We ran GLLB-SC on Cd5SSe2Te2 (Cm, no. 8) and found that its average electron effective mass is 0.09 m₀. We ran LDA on TaNb2VO10 (Pm, no. 6) (remark: doubtful) and found that its lattice constant c is 12.60 Å. When the CSi3 (11-20) surface (R3m, no. 160) (8.3 Å film) is calculated with Tersoff (force field), the surface energy is 0.89 J/m^2. We ran PET-OMat-S+D3(BJ) (machine-learned potential) on N substituting for S in 1T-HfS2 (P-3m1) (1 in 18) and found that its energy of substitution is 1.31 eV.